Calculated properties

PBEsol on HSE06 geometries predicts that scandium substituting for hafnium neighboring silicon substituting for hafnium in baddeleyite-type HfO2 (charge -2, spin 1/2, about C1 symmetry, nucleus: Sc with 7 O at 2.05 to 2.31 Å, part of the defect, 2.88 Å from the atom with the most spin) (remark: transition-metal guests' couplings missed their lab check) has an isotropic ⁴⁵Sc hyperfine coupling constant A_iso of 7.90 MHz and a b(⁴⁵Sc) (where A∥ = a + 2b) of 0.86 MHz.